{"compound": "Nb3Be2B2", "space_group": "Immm", "method": "r²SCAN", "formation energy [eV/atom]": -0.6}